When Ga2BeGeN4 (space group Pmn2_1) is calculated with r2SCAN meta-GGA, the calculated minimum direct energy gap is 3.15 eV.

We ran r²SCAN+U on Sr2W2O7 (space group C2/c) and found that its ΔEf is -2.7 eV atom⁻¹.

We ran Boltzmann equation in r²SCAN+rVV10 on Sn3TeSe2 (space group Pnma) (temperature: 300) and found that its r2SCAN BTE lattice thermal conductivity at 300 K, averaged over x, y and z is 1.10 W/m-K, its minimum over directions of the lattice thermal conductivity κl at 300 K from r2SCAN Boltzmann transport is 0.60 W/m-K, its ratio of maximum to minimum directional lattice thermal conductivity at 300 K from the Boltzmann transport equation with the r2SCAN functional is 3.19, its r2SCAN BTE mode-averaged phonon linewidth normalized by frequency at 300 K is 2.02 % and its wave-like tunneling fraction of the lattice thermal conductivity at 300 K from the Boltzmann transport equation with r2SCAN is 12.28 %.

We ran SCAN on MnNd2N2 (space group I4/mmm) and found that its density is 7.32 g/cm³ and its N(EF) is 0.26 per eV per atom.

We ran r2SCAN meta-GGA on Zr2N (space group I41/amd) (spin-orbit: if heavy) and found that its r2SCAN square-wire resistivity ρ (w = 8 nm, T = 300 K, any SOC correction included) is 67.6 micro-ohm cm.

We ran r2SCAN meta-GGA on InTi2N (space group R-3m) and found that its density is 6.50 g/cm³, its E_hull (compound itself excluded from the hull) is 37 meV/atom, its E_coh is 5.31 eV atom⁻¹ and its N(EF) is 0.60 per eV per atom. Measurements on InTi2N (P63/mmc) find a density of 6.54 g/cm³ (theoretical density from lattice parameters).

We ran r2SCAN meta-GGA on HgZnI4 (space group I41cd) and found that its net magnetic moment μ is 0.0 Bohr magnetons per atom.

We ran r²SCAN with spin-orbit coupling on barium hexaboride (space group Pm-3m) and found that its signed inversion gap at the r2SCAN level (positive if normal, negative if inverted) is 0.03 eV.